According to SevenNet-l3i5 (machine-learned potential), a (110)-oriented surface of monoclinic SrCoTeO$_{5}$ (C2/c, monoclinic) (10.4-Å-thick slab) has a surface energy of 0.64 J/m².
According to BLYP, a (100)-oriented surface of tetragonal LaPtPdGa$_{2}$ (P4/nmm, tetragonal) (8.6-Å-thick slab) (remark: doubtful: it includes the strain energy of another functional's geometry) has a surface energy of 0.68 J/m².